DFT results

Formula & Symmetry & Functional & Enthalpy of mixing ΔH$_{mix}$ from the P63/mmc end members YCuO$_{2}$ and GaCuO$_{2}$ [meV atom⁻¹] \\
\hline
monoclinic yttrium gallium copper oxide YGa$_{3}$Cu$_{4}$O$_{8}$ & #12 & PBEsol & 80.97 \\